Simulation summary

formula & space group & functional & remark & result \\
\hline
triclinic Ca$_{3}$Mn$_{3}$N$_{5}$ & P-1 & r²SCAN & - & stiffness coefficient c$_{11}$ 165 GPa; stiffness coefficient c$_{12}$ 86.5 GPa; stiffness coefficient c$_{13}$ 54.3 GPa; stiffness coefficient c$_{22}$ 174 GPa; stiffness coefficient c$_{23}$ 72.4 GPa; stiffness coefficient c$_{33}$ 174 GPa \\
orthorhombic BaC$_{8}$ & Fddd & r²SCAN & - & stiffness coefficient c$_{11}$ 664 GPa; stiffness coefficient c$_{12}$ 86.6 GPa; stiffness coefficient c$_{13}$ 6.4 GPa; stiffness coefficient c$_{22}$ 667 GPa; stiffness coefficient c$_{23}$ 9.8 GPa; stiffness coefficient c$_{33}$ 130 GPa \\
orthorhombic Ca$_{2}$AgAu & Amm2 & r²SCAN & - & stiffness coefficient c$_{11}$ 71.1 GPa; stiffness coefficient c$_{12}$ 36.1 GPa; stiffness coefficient c$_{13}$ 42.0 GPa; stiffness coefficient c$_{22}$ 52.4 GPa; stiffness coefficient c$_{23}$ 35.2 GPa; stiffness coefficient c$_{33}$ 66.7 GPa \\
monoclinic Gd$_{3}$SbO$_{3}$ & C2/m & r²SCAN & - & stiffness coefficient c$_{11}$ 155 GPa; stiffness coefficient c$_{12}$ 76.9 GPa; stiffness coefficient c$_{13}$ 62.1 GPa; stiffness coefficient c$_{22}$ 190 GPa; stiffness coefficient c$_{23}$ 75.9 GPa; stiffness coefficient c$_{33}$ 146 GPa \\
Na2MgPb & P63/mmc & r²SCAN & - & stiffness coefficient c$_{11}$ 63.2 GPa; stiffness coefficient c$_{12}$ 15.3 GPa; stiffness coefficient c$_{13}$ 5.3 GPa; stiffness coefficient c$_{33}$ 38.5 GPa; stiffness coefficient c$_{44}$ 13.6 GPa \\
tetragonal BaSr$_{2}$Ti$_{2}$O$_{7}$ & I4/mmm & r²SCAN & - & stiffness coefficient c$_{11}$ 275 GPa; stiffness coefficient c$_{12}$ 83.3 GPa; stiffness coefficient c$_{13}$ 93.0 GPa; stiffness coefficient c$_{33}$ 262 GPa; stiffness coefficient c$_{44}$ 83.4 GPa; stiffness coefficient c$_{66}$ 105 GPa \\
orthorhombic DyNiGa$_{2}$ & Cmcm & r²SCAN & - & stiffness coefficient c$_{44}$ 59.1 GPa; stiffness coefficient c$_{55}$ 101 GPa; stiffness coefficient c$_{66}$ 45.8 GPa \\
SrCoRhP2 & I-4m2 & r²SCAN & - & stiffness coefficient c$_{11}$ 185 GPa; stiffness coefficient c$_{12}$ 42.4 GPa; stiffness coefficient c$_{13}$ 57.2 GPa; stiffness coefficient c$_{33}$ 104 GPa; stiffness coefficient c$_{44}$ 33.7 GPa; stiffness coefficient c$_{66}$ 57.2 GPa \\
tetragonal SrPdGeN & P4/nmm & r²SCAN & - & stiffness coefficient c$_{11}$ 138 GPa; stiffness coefficient c$_{12}$ 77.4 GPa; stiffness coefficient c$_{13}$ 70.9 GPa; stiffness coefficient c$_{33}$ 200 GPa; stiffness coefficient c$_{44}$ 42.1 GPa; stiffness coefficient c$_{66}$ 67.1 GPa \\
Sc5Rh4Al & P4/mmm & r²SCAN & - & stiffness coefficient c$_{11}$ 205 GPa; stiffness coefficient c$_{12}$ 98.1 GPa; stiffness coefficient c$_{13}$ 95.7 GPa; stiffness coefficient c$_{33}$ 173 GPa; stiffness coefficient c$_{44}$ 61.4 GPa; stiffness coefficient c$_{66}$ 65.3 GPa \\
monoclinic SrAgVO$_{4}$ & P2$_{1}$/m & r²SCAN & elastically unstable & stiffness coefficient c$_{11}$ 96.8 GPa; stiffness coefficient c$_{12}$ 30.2 GPa; stiffness coefficient c$_{13}$ 80.4 GPa; stiffness coefficient c$_{22}$ 56.5 GPa; stiffness coefficient c$_{23}$ 44.0 GPa; stiffness coefficient c$_{33}$ 163 GPa \\
monoclinic Ti$_{3}$Ta$_{2}$Nb$_{2}$ & C2/m & r²SCAN & - & stiffness coefficient c$_{44}$ 57.0 GPa; stiffness coefficient c$_{55}$ 41.0 GPa; stiffness coefficient c$_{66}$ 47.8 GPa; stiffness coefficient c$_{15}$ -1.8 GPa; stiffness coefficient c$_{25}$ 0.7 GPa; stiffness coefficient c$_{35}$ 2.7 GPa \\
tetragonal PtGaAl$_{4}$ & I4$_{1}$/amd & r²SCAN & - & stiffness coefficient c$_{11}$ 157 GPa; stiffness coefficient c$_{12}$ 82.8 GPa; stiffness coefficient c$_{13}$ 79.9 GPa; stiffness coefficient c$_{33}$ 174 GPa; stiffness coefficient c$_{44}$ 73.9 GPa; stiffness coefficient c$_{66}$ 76.5 GPa \\
CsRhF4 & P-1 & r²SCAN & - & stiffness coefficient c$_{44}$ 12.6 GPa; stiffness coefficient c$_{55}$ 9.6 GPa; stiffness coefficient c$_{66}$ 7.3 GPa; stiffness coefficient c$_{14}$ 2.9 GPa; stiffness coefficient c$_{15}$ 1.6 GPa; stiffness coefficient c$_{16}$ -1.2 GPa \\
tetragonal Hf$_{3}$Pd$_{12}$In & P4/mmm & r²SCAN & - & stiffness coefficient c$_{11}$ 270 GPa; stiffness coefficient c$_{12}$ 144 GPa; stiffness coefficient c$_{13}$ 141 GPa; stiffness coefficient c$_{33}$ 264 GPa; stiffness coefficient c$_{44}$ 101 GPa; stiffness coefficient c$_{66}$ 105 GPa \\
monoclinic Y$_{2}$SnSe$_{4}$ & C2/m & r²SCAN+rVV10 & - & stiffness coefficient c$_{44}$ 23.3 GPa; stiffness coefficient c$_{55}$ 23.2 GPa; stiffness coefficient c$_{66}$ 21.8 GPa; stiffness coefficient c$_{15}$ -0.6 GPa; stiffness coefficient c$_{25}$ -1.6 GPa; stiffness coefficient c$_{35}$ 1.1 GPa \\